Calculated properties

- Ti2SnGeO8 in P-1: SCAN (remark: doubtful: it includes the strain energy of another functional's geometry) excess enthalpy over a mechanical mixture of C2/m Sn3GeO8 and C2/m Ti3GeO8 25.62 meV/atom
- TiSn2GeO8 in P-1: DFT (PBE) (remark: doubtful: it includes the strain energy of another functional's geometry) excess enthalpy over a mechanical mixture of C2/m Sn3GeO8 and C2/m Ti3GeO8 11.36 meV/atom